Calculated properties

formula  symmetry  case  theory  remark  result
corundum-type In2O3  R-3c  Cu on the In site, 1-in-12 replacement  PET-OMat-S (machine-learned potential)  -  energy of substitution 3.7 eV
ordered Mg0.25Zn0.75Pd  P4/mmm  -  HSE12s  -  average DOS within approximately ±0.4 eV of the Fermi level 0.201 states/eV per atom
Ga4CoIrSc2 (010) surface  Amm2  6.1 Å thick  PBEsol  -  average DOS within approximately ±0.2 eV of the Fermi level 0.797 states/eV per atom
Ga3Ti7Hf3Sb3  P-62m  neutral Ti-on-Sb antisite defect, 32-atom supercell, elemental reference states  HSE06  doubtful: it includes the strain energy of another functional's geometry  E_f 2.2 eV